Simulation summary

We ran r²SCAN on r²SCAN+rVV10 geometries on a surface Co atom (bonded to 9 Co, and to O of the adsorbate; 0.2 Å above the adsorbate-free surface's top heavy atom) beside intact adsorbed iPrOH on clean Co(0001) surface (adsorbed at a surface density of 1.19 × 10¹⁴ per cm²) and found that its Bader effective charge of cobalt in the ground state is 0.17 e, its Bader atomic charge q(Co) in the core-hole final state, hole charge counted is 0.05 e, its local spin magnetic moment on Co in the ground state is 1.88 μB and its on-site spin magnetic moment μs of Co (XPS final state, with core hole) is 0.58 μB.
We ran r²SCAN on cobalt disilicide (space group Fm-3m, #225) (C1 (fluorite) crystal structure) and found that its Bader charge of Co (on the site beside 8 Si) is -1.22 e and its Bader charge of Si (on the site beside 4 Co and 6 Si) is 0.61 e.